Computed values

rutile SnO2, (Ta_Sn + v_Sn) complex, charge -2, spin 1/2, about C1 symmetry, nucleus: Sn with 6 O at 2.05 to 2.08 Å, 3.98 Å from the atom with the most spin
functional: DD-PBE0 on HSE06 geometries
remark: the isotropic part lacks core polarization
isotropic ¹¹⁹Sn hyperfine coupling constant A_iso: 21.6 MHz
anisotropic part (A∥ − a)/2 of the ¹¹⁹Sn hyperfine interaction: -0.28 MHz